Computed values

At the r2SCAN-D4//PBE0-D3(BJ) level, the gas-phase reaction Hf(OEt)4 + HF → HfF(OEt)3 + EtOH (remark: not checked against measurements) shows an enthalpy of reaction at 298 K of -50.6 kJ/mol.
At the CCSD(T)//PBE0-D3(BJ) level, the gas-phase reaction cyclo[C(CH3)CH2CH2CH2CH2CH] → cyclo[C(CH3)CHCH2CH2CH2CH] + H (remark: not checked against measurements) shows an enthalpy of reaction at 298 K of 357.3 kJ/mol.
According to PW6B95-D3(BJ)//ωB97X-D3(BJ), the gas-phase reaction WCl5 + C6H5OH → W(OC6H5)Cl4 + HCl (second reactant: a molecular model of a phenolic hydroxyl; surface modeled: an oxidised carbon mask, or a resist) (remark: not checked against measurements; strong spin-orbit coupling is left out) has a ΔH_rxn at 298 K of -26.0 kJ/mol.
At the ωB97M(2)//PBE0-D3(BJ) level, the gas-phase reaction Cr(acac)3 + HF → CrF(acac)2 + Hacac (acac: acetylacetonato) (remark: not checked against measurements) shows an enthalpy of reaction at 298 K of 89.1 kJ/mol.
At the ωB97M-V//ωB97X-D3(BJ) level, the insertion AlCl3(g) + SiCl2(g) → Al(SiCl3)Cl2(g) shows a ΔH_rxn at 298 K of -74.7 kJ/mol, a free enthalpy of reaction Δ_rG at 100 °C and 1 bar of -14.5 kJ/mol, a free enthalpy of reaction Δ_rG at 200 °C and 1 bar of 2.8 kJ/mol, a free enthalpy of reaction Δ_rG at 300 °C and 1 bar of 20.1 kJ/mol and a free enthalpy of reaction Δ_rG at 400 °C and 1 bar of 37.3 kJ/mol.
At the ωB97M-V//PBE0-D3(BJ) level, the gas-phase reaction AlH2(acac) → AlH(CH3C(O)CHC(CH2)O) + H2 (acac: acetylacetonate) (remark: this method missed its lab check) shows an enthalpy of reaction at 298 K of 116.4 kJ/mol.
According to CCSD(T)//ωB97X-D3(BJ), the gas-phase ligand-exchange reaction RuF5 + BH3 → RuHF4 + BH2F (remark: not checked against measurements) has a ΔH_rxn at 298 K of -247.6 kJ/mol.
At the ωB97M(2)//PBE0-D3(BJ) level, the gas-phase reaction Rh(hfac)(chd) + H2 → RhH(chd) + Hhfac (chd: 1,3-cyclohexadiene, hfac: hexafluoroacetylacetonato) (remark: not checked against measurements) shows an enthalpy of reaction at 298 K of 217.4 kJ/mol.